Calculated properties

| Crystal | Space group | Case | Method | Result |
|---|---|---|---|---|
| Co2Pt2NiAl | - | (010) film, about 7 Å thick (on the ordered crystal's own axes), with Fe for the outermost Al | r²SCAN | near-Fermi-level density of states (DOS, window half-width ≈ 0.2 eV) 0.724 states/eV per atom; spin polarisation in the vicinity of the Fermi level -56.88 %; maximum atom-resolved spin moment 3.282 Bohr magnetons |
| rhombohedral LiLuS2 | R-3m | - | HSE06 | C44 22.34 GPa; ν (Hill average) 0.240; longitudinal sound velocity v_l (polycrystalline) 4.306 km/s; shear sound speed (polycrystalline) 2.519 km/s; θ_D from the mean sound velocity 309.3 K |
| IrRh5Pt4 | P4/mmm | Au substituting for Rh (site 1 of 3), 20% Au | r²SCAN | near-Fermi-level density of states (DOS, window half-width ≈ 0.4 eV) 1.366 states/eV per atom |
| Zr8C3N2 | C2/m | - | HSE12s | near-Fermi-level density of states (DOS, window half-width ≈ 0.4 eV) 0.329 states/eV per atom |